| formula | symmetry | theory | theoretical band-gap energy [eV] |
|---|---|---|---|
| Th<sub>3</sub>O<sub>4</sub>S<sub>2</sub> | Pnma | HSE | 3.14 |
| Sr<sub>2</sub>PO<sub>3</sub>F<sub>3</sub> | Cc | r²SCAN | 5.94 |